Computed values

| compound | symmetry | system | functional | distance between the In-P neighbours that the load stretches most (at 0% shear strain) [Å] | distance between the In-P neighbours that the load stretches most (at 1.4% shear strain) [Å] | distance between the In-P neighbours that the load stretches most (at 3.5% shear strain) [Å] | distance between the In-P neighbours that the load stretches most (at 7% shear strain) [Å] | distance between the In-P neighbours that the load stretches most (at 10.5% shear strain) [Å] | distance between the In-P neighbours that the load stretches most (at 14% shear strain) [Å] |
|---|---|---|---|---|---|---|---|---|---|
| InP (indium monophosphide) | F-43m, No. 216 | ordered alloy formed by replacing 1 out of every 8 P atoms with C, neutral In$_{8}$P$_{7}$C supercell, space group F-43m, (111)[11-2] shear, all other stress components relaxed | DFT (r2SCAN) | 2.591 | 2.596 | 2.602 | 2.614 | 2.627 | 2.642 |